Simulation summary

Q: What does DFT-PBEsol give for the band of the Si-O stretch of O bonded to Ru and Si (one mode per cell) at the reacting site before the step O-Ru(C5H5)* + H2O + H2O → O-Ru(OH)* + CpH + H2O (earlier: RuCp2 binds at O-H and loses Cp as CpH) on α-cristobalite SiO2(101) with 4.9 single silanols per nm² (1.6 nm² cell) (remark: such values missed their lab check in r2SCAN+rVV10)?
A: The harmonic vibrational frequency is 990 cm^-1.